First-principles data

1. tetragonal ordered Hf2.5Ti0.5Fe2Ni (I4/mmm): DFT (LDA) (remark: doubtful: it includes the strain energy of another functional's geometry) mixing energy relative to Hf3Fe2Ni and Ti3Fe2Ni in the P4/mmm structure 8.401 meV/atom